Calculated properties

Calculations on K8TiPbO8 (P1) with HSE06 (remark: doubtful: it includes the strain energy of another functional's geometry) yield an enthalpy of mixing ΔH_mix from the P-1 end members K4PbO4 and K4TiO4 of 4.735 meV per atom.